Computed values

Compound; System; Functional; Remark; F-C separation at the saddle point (bond broken in the reaction) [Å]; ω_imag at the TS, lower bound on its absolute value [1/cm]
pristine monoclinic HfO₂(001); etch step CHF3(g) → CHF2 (on 1 Hf and 1 O) + F (on 2 Hf) (CHF3 breaking its C-F bond), simulation cell with a 1.06 nm² cross-section parallel to the surface; r2SCAN+rVV10; the surface is metastable, as it has a lower form; 1.94; 719
clean α-Al₂O₃(0001); etch step CF4(g) → CF2 (on 1 O) + 2 F (each on 1 Al) (CF4 breaking its C-F bond), simulation cell with a 1.37 nm² cross-section parallel to the surface; r2SCAN+rVV10; -; 2.37; 174